Calculated properties

| crystal | system | method | remark | ⁶⁷Zn quadrupole coupling constant (C_Q) [MHz] |
|---|---|---|---|---|
| amorphous InGaZnO4 of low density (5.53 g/cm³) | Zn atom (bonded to 4 O; to 5 O without the defect; 2.64 Å from the defect) at an O vacancy (charge 0; the missing O was bonded to 1 In, 1 Ga and 2 Zn; nearest metals Ga at 1.6 Å, Zn at 1.8 Å, In at 2.2 Å, Zn at 2.6 Å and Ga at 3.5 Å) | LAK on r²SCAN geometries | such values missed their lab check; a learned potential made the glass | -14.2 |